DFT results

Crystal & Symmetry & System & Functional & Remark & Result \\
\hline
pre-reaction complex of the gas-phase ligand exchange NiCl$_2$ + SiH$_2$Cl$_2$ → NiHCl + SiHCl$_3$ & - & spin triplet & ωB97X-D3(BJ) & - & S$_{rel}$ (298 K, 1 bar, separated reactants as zero) -133.2 J/(mol K); Ni–Cl distance for the extra bond between the two reactants 2.39 Å; Mayer bond order (MBO) of the additional Ni–Cl bond linking the reactants 0.41; Hirshfeld group charge Q of the atoms originating from the first reactant -0.16 e; summed atomic spin populations Σρ_spin of the reactant 1 fragment 1.94 \\
NiCl2(10-14) with one added NiCl2 unit & - & reaction Ni* + Cl* + HBr(g) → NiBr* + HCl(g) at the added Ni atom (originally bonded to 4 Cl), 1.44 nm² cell & HSE06-D3(BJ)//r2SCAN+rVV10 & not checked against measurements & ligand uptake energy (negative = exothermic) -0.18 eV \\
Ho-substituted m-phase ZrO$_2$ (P21/c) with a Ho cation fraction of 18.8% and a compensating O-vacancy fraction of 4.69% & - & fully relaxed Zr$_{26}$Ho$_6$O$_{61}$ supercell, one special quasi-random structure & DFT-PBEsol & not checked against measurements & minimum pseudocubic lattice parameter 5.197 Å; b$_{pc}$ (a$_{pc}$ ≤ b$_{pc}$ ≤ c$_{pc}$) 5.226 Å; length of the longest pseudocubic cell edge 5.334 Å \\
the reaction CH3CC* → CH2CC* + H* on Co/Si-terminated CoSi2(110) & - & - & optB88-vdW//rev-vdW-DF2 & not checked against measurements & Δ$_r$E for separately adsorbed species 0.32 eV \\
rhombohedral LaAlO$_3$ & - & N substituting for O (N$_\text{O}$), net spin moment: 0 μB for charge +3, 1 μB for charge +2, metastable defect configuration for charge +2 & DFT-r2SCAN & it has rearranged away from the named sites; one charge is never the lowest (negative U); one vibration describes it poorly; from an extrapolated curve; such barriers missed their lab check, and real ones can be far lower & E$_b$,n (classical, CC diagram, q = +3 before capture) 0.01 eV \\
an O vacancy in amorphous In-Sn oxide (In:Sn = 5:1) & - & mean over sites & DFT-r2SCAN & a learned potential made the glass; not checked against measurements & lowest single-hop vacancy migration barrier, charge +2 0.67 eV \\
ordered Mg$_{0.75}$Cd$_{0.25}$Te & #215 & La substituting for Mg (La$_\text{Mg}$), alloy with ordered site occupancies & r2SCAN+rVV10 & - & QTAIM charge of the La atom with the defect in the +1 charge state 1.77 e \\
MgZnSe2 & P-4m2 & Sb on Mg's site, an ordered alloy & r2SCAN+rVV10 & - & shortest Sb–Se separation, defect charge -1 2.74 Å; Sb off-site displacement, q = -1 0.89 Å \\